DFT results

When the gas-phase reaction Ti(NH2)(NMe2)3 → Ti(NMe2)3 + NH2 is calculated with PBE0-D3(BJ), the d_reactant(Ti-N), leaving ligand is 1.921 angstrom, the total Wiberg-Mayer bond order to the leaving ligand is 0.94, the relaxed force constant of the bond that breaks is 284 N/m, the Bader fragment charge of the leaving ligand before dissociation is -0.59 e and the unrelaxed electronic dissociation energy is 410 kJ mol⁻¹. We ran PBE0-D3(BJ) on the gas-phase reaction TiCl3(NCO) → TiCl3 + NCO and found that its d_reactant(Ti-N), leaving ligand is 1.849 angstrom, its total Wiberg-Mayer bond order to the leaving ligand is 0.95, its relaxed force constant of the bond that breaks is 366 N/m, its Bader fragment charge of the leaving ligand before dissociation is -0.54 e and its unrelaxed electronic dissociation energy is 421 kJ mol⁻¹. We ran PBE0-D3(BJ) on the gas-phase reaction Ti(NMe2)3(OMe) → Ti(NMe2)2(OMe) + NMe2 and found that its d_reactant(Ti-N), leaving ligand is 1.897 angstrom, its total Wiberg-Mayer bond order to the leaving ligand is 0.97, its relaxed force constant of the bond that breaks is 307 N/m, its Bader fragment charge of the leaving ligand before dissociation is -0.52 e and its unrelaxed electronic dissociation energy is 351 kJ mol⁻¹. When the gas-phase reaction TiCl4(py) → TiCl4 + pyridine (py: pyridine) is calculated with PBE0-D3(BJ), the d_reactant(Ti-N), leaving ligand is 2.341 angstrom, the total Wiberg-Mayer bond order to the leaving ligand is 0.29, the relaxed force constant of the bond that breaks is 63 N/m, the Bader fragment charge of the leaving ligand before dissociation is 0.09 e and the unrelaxed electronic dissociation energy is 118 kJ mol⁻¹. We ran PBE0-D3(BJ) on the gas-phase reaction TiCl(NMe2)3 → TiCl(NMe2)2 + NMe2 and found that its d_reactant(Ti-N), leaving ligand is 1.872 angstrom, its total Wiberg-Mayer bond order to the leaving ligand is 1.06, its relaxed force constant of the bond that breaks is 336 N/m, its Bader fragment charge of the leaving ligand before dissociation is -0.46 e and its unrelaxed electronic dissociation energy is 356 kJ mol⁻¹. We ran PBE0-D3(BJ) on the gas-phase reaction TiCl3(NSi2H6) → TiCl3 + NSi2H6 (NSi2H6: disilylamido) and found that its d_reactant(Ti-N), leaving ligand is 1.837 angstrom, its total Wiberg-Mayer bond order to the leaving ligand is 1.13, its relaxed force constant of the bond that breaks is 343 N/m, its Bader fragment charge of the leaving ligand before dissociation is -0.40 e and its unrelaxed electronic dissociation energy is 397 kJ mol⁻¹. We ran PBE0-D3(BJ) on the gas-phase reaction Ti(NH2)2(NMe2)2 → Ti(NH2)2(NMe2) + NMe2 and found that its d_reactant(Ti-N), leaving ligand is 1.891 angstrom, its total Wiberg-Mayer bond order to the leaving ligand is 0.97, its relaxed force constant of the bond that breaks is 301 N/m, its Bader fragment charge of the leaving ligand before dissociation is -0.51 e and its unrelaxed electronic dissociation energy is 354 kJ mol⁻¹.